Calculated properties

## zinc-blende BP (F-43m), carriers: holes, per-atom: 0.1
DFT-PBEsol results
Tc at a hole doping level of 0.1 per atom: 2.0 K
superconducting critical temperature Tc at a hole doping of 0.1 per atom (anisotropic theory): 2.0 K
λ at 0.1 holes/atom: 0.39
ħω_log at a doping level of 0.1 holes per atom: 58.1 meV